## FeV2O6 in C2/m, at 300 K
r2SCAN+U results
κ-weighted median phonon group velocity for transport along the most conductive direction: 2.8 km/s
median τ of heat-carrying phonons along the κ_max direction: 1.4 ps